| crystal | space group | system | functional | remark | result |
|---|---|---|---|---|---|
| rhombohedral MgSeO | R3, No. 146 | N on the O site (site 2 of 2), 1-in-8 replacement | DFT-PBE | - | total spin magnetic moment of the cell 0.928 μ_B; largest on-site spin moment 0.191 μ_B |
| monoclinic ordered Mg0.5Zn0.5O | Cm, No. 8 | neutral Zn vacancy (site 2 of 3), cell size N_atoms = 36 | vdW-DF-C09 | - | total spin magnetic moment of the cell 2 μ_B; largest on-site spin moment 0.322 μ_B |
| CuAu-ordered Ga0.5Al0.5N | - | neutral N vacancy, cell size N_atoms = 32 | DFT-PBEsol | - | total spin magnetic moment of the cell 0.926 μ_B; largest on-site spin moment 0.056 μ_B |
| Si7Ge | P-43m | Sb substituting for Ge, 1 in 4 | DFT (r2SCAN) | doubtful | total spin magnetic moment of the cell 0.272 μ_B; largest on-site spin moment 0.006 μ_B |
| rhombohedral MgB2TiO6 | R-3, No. 148 | Al on the Ti site, 1-in-4 replacement | PBE+U | - | total spin magnetic moment of the cell 0.998 μ_B; largest on-site spin moment 0.075 μ_B |
| trigonal In2GaP3 | P3m1, No. 156 | neutral P self-interstitial, cell size N_atoms = 24 | r2SCAN+D3(BJ)-ATM | doubtful | total spin magnetic moment of the cell 0.333 μ_B; largest on-site spin moment 0.057 μ_B |
| c-BAs | - | neutral As self-interstitial, cell size N_atoms = 32 | DFT-PBE | doubtful: the moment doesn't fit the electron count, so bands are partly filled on this k-mesh | total spin magnetic moment of the cell 0.778 μ_B; largest on-site spin moment 0.057 μ_B |
| corundum-type In2O3 | R-3c | N substituting for O, 16.7% N | DFT (r2SCAN) | - | total spin magnetic moment of the cell 1 μ_B |
| trigonal InGa5PAs5 | P3m1, No. 156 | neutral Ga vacancy (site 5 of 5), cell size N_atoms = 36 | DFT (r2SCAN) | doubtful: the moment doesn't fit the electron count, so bands are partly filled on this k-mesh | total spin magnetic moment of the cell 0.845 μ_B; largest on-site spin moment 0.057 μ_B |
| Mn6TeSe5 | R32 | neutral Se vacancy (site 2 of 2), 24-atom cell | DFT (r2SCAN) | doubtful | total spin magnetic moment of the cell 0.157 μ_B; largest on-site spin moment 4.246 μ_B |
| Cd2HgTe3 | P3m1 | Tl substituting for Hg, 1 in 4 | MS2 | doubtful: the moment doesn't fit the electron count, so bands are partly filled on this k-mesh | total spin magnetic moment of the cell 0.556 μ_B; largest on-site spin moment 0.099 μ_B |
| InAlP2 | P3m1 | neutral In vacancy, 36-atom cell | DFT-PBEsol | doubtful | total spin magnetic moment of the cell 0.250 μ_B; largest on-site spin moment 0.063 μ_B |
| tetragonal Lu2CaS4 | I41/amd, No. 141 | In on the Ca site, 1-in-4 replacement | DFT-PBE | doubtful | total spin magnetic moment of the cell 0.108 μ_B; largest on-site spin moment 0.029 μ_B |
| trigonal Al3PAs2 | P3m1, No. 156 | neutral As vacancy (site 1 of 2), cell size N_atoms = 54 | r2SCAN+D4 | doubtful | total spin magnetic moment of the cell 1 μ_B |
| jadeite (NaAlSi2O6) | - | neutral Si vacancy, cell size N_atoms = 40 | DFT-PBEsol | - | total spin magnetic moment of the cell 4 μ_B |
| sinoite (Si2N2O) | - | Ga on the Si site, with 8.33% gallium | DFT-PBEsol | doubtful | total spin magnetic moment of the cell 0.174 μ_B; largest on-site spin moment 0.028 μ_B |
| rhombohedral ordered MnS0.5Se0.5 | R-3m, No. 166 | neutral Mn vacancy, cell size N_atoms = 28 | DFT-PBEsol | doubtful: the moment doesn't fit the electron count, so bands are partly filled on this k-mesh | total spin magnetic moment of the cell 4.003 μ_B; largest on-site spin moment 3.992 μ_B |
| orthorhombic WMo3S6Se2 | Pmm2, No. 25 | Bi on the Se site, 1-in-4 replacement | DFT (LDA) | doubtful | total spin magnetic moment of the cell 0.004 μ_B; largest on-site spin moment 0.000 μ_B |
| MgCd3O4 | Amm2 | Ag substituting for Mg, 1 in 4 | DFT-PBEsol | - | total spin magnetic moment of the cell 1 μ_B; largest on-site spin moment 0.274 μ_B |
| wurtzite ZnS | P63mc, No. 186 | Al on the Zn site, 1-in-18 replacement | DFT (r2SCAN) | doubtful | total spin magnetic moment of the cell 0.495 μ_B; largest on-site spin moment 0.016 μ_B |
| beta-Si3N4 | P63/m, No. 176 | Sb on the Si site, 1-in-12 replacement | HSE03 | doubtful | total spin magnetic moment of the cell 0.000 μ_B; largest on-site spin moment 0.000 μ_B |
| hexagonal CsInO2 | P63/mmc, No. 194 | neutral In vacancy, cell size N_atoms = 32 | DFT-PBEsol | - | total spin magnetic moment of the cell 2.999 μ_B; largest on-site spin moment 0.389 μ_B |
| zinc-blende AlSb | - | neutral antisite Al on the Sb sublattice, cell size N_atoms = 32 | DFT-PBE | doubtful | total spin magnetic moment of the cell 0.221 μ_B; largest on-site spin moment 0.011 μ_B |
| vacancy-ordered double perovskite Cs2PtI6 | - | Fe on the Pt site, 1-in-4 replacement | r2SCAN+rVV10 | doubtful: the moment doesn't fit the electron count, so bands are partly filled on this k-mesh | total spin magnetic moment of the cell 5.499 μ_B; largest on-site spin moment 3.826 μ_B |
| tetragonal Rh2CoNiAl4 | P4/mmm, No. 123 | neutral Al vacancy, cell size N_atoms = 32 | DFT (r2SCAN) | doubtful | total spin magnetic moment of the cell 0.843 μ_B |
| Ag3ClBr2 | P-3m1 | Hg substituting for Ag (next to 3 Br and 3 Cl), 1 in 12 | PBE+D4 | doubtful | total spin magnetic moment of the cell 0.009 μ_B; largest on-site spin moment 0.003 μ_B |
| monoclinic Al2S3 | Cc, No. 9 | I on the S site (site 3 of 3), 1-in-18 replacement | DFT-PBE | - | total spin magnetic moment of the cell 1 μ_B; largest on-site spin moment 0.173 μ_B |
| In3GaAlAs5 | Cm | neutral As vacancy (next to 1 Al and 3 In), 30-atom cell | DFT-PBEsol | doubtful | total spin magnetic moment of the cell 0.081 μ_B; largest on-site spin moment 0.010 μ_B |
| w-AlN | - | neutral Al vacancy, (0001)-oriented, in-plane biaxial strain of +2.4%, supercell size 48 atoms | DFT (r2SCAN) | - | total spin magnetic moment of the cell 3 μ_B; largest on-site spin moment 0.483 μ_B |
| monoclinic In2Ga2S3Se | Pm, No. 6 | Pb on the In site (next to 1 Ga, 2 S and 1 Se), 1-in-8 replacement | DFT (LDA) | - | total spin magnetic moment of the cell 0.984 μ_B; largest on-site spin moment 0.166 μ_B |
| MoSSe | - | Cl on the Se site in a sheet, with 25% chlorine | TPSS | doubtful | total spin magnetic moment of the cell 0.427 μ_B; largest on-site spin moment 0.140 μ_B |
| tetragonal CuBS2 | I-42d, No. 122 | Cl on the S site, 1-in-16 replacement | MS2 | - | total spin magnetic moment of the cell 1 μ_B; largest on-site spin moment 0.173 μ_B |